{"formula": "Bi2Si2O7", "sg": "C2/m", "case": "interstitial Bi, in the growth that favours it most", "xc": "r2SCAN with HSE06 band edges", "remark": "further charges may be stable", "formation energy at the VBM for charge state +3 [eV]": -2.59, "formation energy at the VBM for charge state +2 [eV]": -0.94, "formation energy at the VBM for charge state +1 [eV]": 0.28}
{"formula": "CdMgGe2As4", "sg": "No. 82", "case": "Cd_Mg defect, defect formation energy minimized over growth conditions", "xc": "r2SCAN+rVV10 with HSE06 band edges", "formation energy at the VBM for charge state 0 [eV]": -0.01}